DFT results

Task: estimate the r2SCAN+rVV10//rev-vdW-DF2 result for the reaction CH2CHCHCH2* + O* → CH2CHCHCH* + OH* on Ir(100) (remark: the same calculation in rev-vdW-DF2 missed its lab check).
Answer: activation energy relative to the separately adsorbed reactants 0.91 eV